Simulation summary

1. CsCl-type SiRu (Pm-3m), -1.6% biaxial strain in the (001) plane: GGA-PBEsol DOS within ~0.2 eV of E_F 0.111 states/eV per atom, ΔE vs. the undeformed cell 12.16 meV per atom, average in-plane stress (σ_xx + σ_yy)/2 (tensile > 0) -10.16 GPa